{"formula": "Si nitride Si-N bond cleavage by H₂F₃⁻ (Si(NH₂)₂(OH)-N(SiH₃)₂ cluster, aqueous phase)", "case": "3 additional explicit water molecules, 1 M etchant, associative mechanism", "xc": "PBE0-D3(BJ)/SMD//B3LYP-D4", "remark": "this method missed its lab check; probably overstates the barrier, as another protonated group would leave first; ωB97M-V's Si-N barriers are far below those from measured etch rates", "activation free energy at 25 °C (largest rise from the reactants or any earlier minimum) [kJ/mol]": 76.9, "log10 of the Eyring rate constant per bond (s⁻¹) at 25 °C and 1 M etchant": -0.7}
{"formula": "F⁻ attack on Si(OH)F₂-OH with Si–O bond breaking in aqueous medium", "case": "3 additional explicit water molecules, 1 M etchant, associative pathway, not the lowest path found", "xc": "ωB97M-V/C-PCM//B3LYP-D4", "remark": "this method missed its lab check", "activation free energy at 25 °C (largest rise from the reactants or any earlier minimum) [kJ/mol]": 94.8}
{"formula": "aqueous cleavage of the Si-Si bond of SiH(OH)-Si on an edge of a ten-atom silicon cage capped with H, as on a (100) face (a cluster model of silicon), by HF₂⁻ with NH₄⁺", "case": "reactants plus 3 explicit H2O, preformed etchant complex conc. 1 M, associative mechanism", "xc": "PBE0-D3(BJ)/SMD//B3LYP-D4", "remark": "this method missed its lab check", "activation free energy at 25 °C (largest rise from the reactants or any earlier minimum) [kJ/mol]": 66.6, "lg(k/s⁻¹) per bond from Eyring theory at 25 °C and c(preassociated etchant) = 1 mol/L": 1.1}
{"formula": "aqueous H₂O₂ oxidation of the Si–H bond in the SiGe model cluster Si(GeH₃)(SiH₃)₂–H", "case": "with 3 extra water molecules treated explicitly, 1 mol L⁻¹ etchant, oxidation via a multistep mechanism", "xc": "r2SCAN-D4/SMD//B3LYP-D4", "remark": "this method missed its lab check", "activation free energy at 25 °C (largest rise from the reactants or any earlier minimum) [kJ/mol]": 101.1, "log10 of the Eyring rate constant per bond (s⁻¹) at 25 °C and 1 M etchant": -4.9}
{"formula": "Si-N bond scission by aqueous H₃PO₄ in Si(NH₂)₂(OH)-NHSiH₃ (a model cluster for Si3N4)", "case": "associative pathway, second alternative to the lowest one located, 3 additional explicit waters, etchant concentration 1 mol/L", "xc": "DLPNO-CCSD(T)/CBS//B3LYP-D4 plus ωB97M-V/SMD solvation", "remark": "this method missed its lab check; ωB97M-V's Si-N barriers are far below those from measured etch rates", "activation free energy at 25 °C (largest rise from the reactants or any earlier minimum) [kJ/mol]": 70.3}
{"formula": "aqueous oxidation of the Si-Sb bond of SiF3-SbH2 (a cluster model of antimony-doped silicon) by HO2⁻", "case": "with 3 extra water molecules treated explicitly, 1 mol L⁻¹ etchant, oxidation via a multistep mechanism", "xc": "LC-ωPBE-D3(BJ)/SMD//B3LYP-D4", "remark": "this method missed its lab check", "activation free energy at 25 °C (largest rise from the reactants or any earlier minimum) [kJ/mol]": 37.4, "log10 of the Eyring rate constant per bond (s⁻¹) at 25 °C and 1 M etchant": 6.2}
{"formula": "Si–O cleavage reaction SiF₃–OGa(OH)₂(H₂O) + F⁻ in water (gallium silicate cluster model)", "case": "3 additional explicit water molecules, 1 M etchant, associative pathway, not the lowest path found", "xc": "r2SCAN-D4/SMD//B3LYP-D4", "remark": "this method missed its lab check; the metal has fewer neighbors than in many solids, so may react far more easily than its film; the metal may hold too few waters; forms with a further bridge, which can be much lower, were left out", "activation free energy at 25 °C (largest rise from the reactants or any earlier minimum) [kJ/mol]": 36.7}
{"formula": "aqueous-phase hydrolysis of the Al-N linkage by H₃O⁺ in the AlF₂(H₂O)-NHAl(OH)₂(H₂O) cluster representing AlN", "case": "microsolvated by 3 additional H2O, c(etchant) = 1 mol/L, bond hydrolysis", "xc": "PBE0-D3(BJ)/SMD//B3LYP-D4", "remark": "this method missed its lab check; the metal has fewer neighbors than in many solids, so may react far more easily than its film; the metal may hold too few waters; ωB97M-V's barriers on metals are below measured ones; forms with a further bridge, which can be much lower, were left out", "activation free energy at 25 °C (largest rise from the reactants or any earlier minimum) [kJ/mol]": 60.5, "log10 of the Eyring rate constant per bond (s⁻¹) at 25 °C and 1 M etchant": 2.2}
{"formula": "aqueous cleavage of the Ga-O bond of Ga(OH)2(H2O)-OZn(OH)(H2O)2 (a cluster model of an oxide of In, Ga, Zn or Sn, such as IGZO or ITO) by oxalic acid", "case": "plus 3 explicit H2O, etchant conc. 1 M, route beginning with attachment of the incoming group to the metal", "xc": "LC-ωPBE-D3(BJ)/SMD//B3LYP-D4", "remark": "this method missed its lab check; the metal has fewer neighbors than in many solids, so may react far more easily than its film; the metal may hold too few waters; ωB97M-V's barriers on metals are below measured ones; forms with a further bridge, which can be much lower, were left out", "activation free energy at 25 °C (largest rise from the reactants or any earlier minimum) [kJ/mol]": 55.9, "log10 of the Eyring rate constant per bond (s⁻¹) at 25 °C and 1 M etchant": 3.0}
{"formula": "Si–H bond of Si(CH₃)₃–H, a cluster model of hydrogen-rich SiC or SiCO, cleaved by OH⁻ in water", "case": "3 additional explicit water molecules, 1 M etchant, associative mechanism", "xc": "ωB97M-V/SMD//B3LYP-D4", "remark": "this method missed its lab check", "activation free energy at 25 °C (largest rise from the reactants or any earlier minimum) [kJ/mol]": 80.4, "log10 of the Eyring rate constant per bond (s⁻¹) at 25 °C and 1 M etchant": -1.3, "log10 k_Eyring (second order, per bond, k in L mol⁻¹ s⁻¹, dilute limit, 25 °C)": -1.3}
{"formula": "reaction of the OH⁻ anion with InF₂(H₂O)–OIn(OH)₂(H₂O) (model compound for In₂O₃) that cleaves the In–O linkage in water", "case": "microsolvated by 3 additional H2O, c(etchant) = 1 mol/L, bond hydrolysis", "xc": "ωB97M-V/C-PCM//B3LYP-D4", "remark": "this method missed its lab check; the metal has fewer neighbors than in many solids, so may react far more easily than its film; the metal may hold too few waters; ωB97M-V's barriers on metals are below measured ones; forms with a further bridge, which can be much lower, were left out", "activation free energy at 25 °C (largest rise from the reactants or any earlier minimum) [kJ/mol]": 40.4, "log10 of the Eyring rate constant per bond (s⁻¹) at 25 °C and 1 M etchant": 5.7}
{"formula": "hydrolysis of the Si–Si bond in the SiGe cluster model Si(OH)₃-Si(SiH₃)₂GeH₃ in aqueous solution", "case": "3 additional explicit water molecules, pure water, associative mechanism", "xc": "ωB97M-V/C-PCM//B3LYP-D4", "remark": "this method missed its lab check", "activation free energy at 25 °C (largest rise from the reactants or any earlier minimum) [kJ/mol]": 94.1, "log10 of the per-bond transition state theory rate in s⁻¹ at 25 °C in pure H2O": -3.7}
{"formula": "the aqueous oxidation of the Si-H bond of Si(OH)-H on an edge of a ten-atom cage cut from silicon and capped with H, as on a (100) face (a cluster model of silicon) by H2O2 with HCl", "case": "3 further explicit waters, etchant at 1 mol/L, its parts already together, multistep oxidation", "xc": "PBE0-D3(BJ)/SMD//B3LYP-D4", "remark": "this method missed its lab check", "activation free energy at 25 °C (largest rise from the reactants or any earlier minimum) [kJ/mol]": 100.3, "lg(k/s⁻¹) per bond from Eyring theory at 25 °C and c(preassociated etchant) = 1 mol/L": -4.8}
{"formula": "acid hydrolysis of the Si–O bond in SiF₃-OAl(OH)₂(H₂O) (aluminum silicate cluster model) with H₃O⁺ in aqueous solution", "case": "3 additional explicit water molecules, 1 M etchant, associative mechanism", "xc": "r2SCAN-D4/SMD//B3LYP-D4", "remark": "this method missed its lab check; the metal has fewer neighbors than in many solids, so may react far more easily than its film; the metal may hold too few waters; forms with a further bridge, which can be much lower, were left out", "activation free energy at 25 °C (largest rise from the reactants or any earlier minimum) [kJ/mol]": 36.5, "log10 of the Eyring rate constant per bond (s⁻¹) at 25 °C and 1 M etchant": 6.4}
{"formula": "Si–O bond cleavage in SiH₂(OSiH₃)–OSiH₃ (hydrogen silsesquioxane cluster model) by F⁻ in aqueous solution", "case": "3 additional explicit water molecules, 1 M etchant, associative mechanism", "xc": "ωB97M-V/SMD//B3LYP-D4", "remark": "this method missed its lab check; rough, as its top isn't a saddle", "activation free energy at 25 °C (largest rise from the reactants or any earlier minimum) [kJ/mol]": 68.0, "log10 of the Eyring rate constant per bond (s⁻¹) at 25 °C and 1 M etchant": 0.9, "log10 k_Eyring (second order, per bond, k in L mol⁻¹ s⁻¹, dilute limit, 25 °C)": 0.9}
{"formula": "aqueous Ti–N bond cleavage by HF and H₃O⁺ in the TiF₃-NHTi(OH)₃ cluster model of an oxidized titanium nitride surface", "case": "reactants plus 3 explicit H2O, preformed etchant complex conc. 1 M, incoming group attaches to the metal first", "xc": "ωB97M-V/C-PCM//B3LYP-D4", "remark": "this method missed its lab check; the metal has fewer neighbors than in many solids, so may react far more easily than its film; the metal may hold too few waters; ωB97M-V's barriers on metals are below measured ones; forms with a further bridge, which can be much lower, were left out", "activation free energy at 25 °C (largest rise from the reactants or any earlier minimum) [kJ/mol]": 34.7, "lg(k/s⁻¹) per bond from Eyring theory at 25 °C and c(preassociated etchant) = 1 mol/L": 6.7}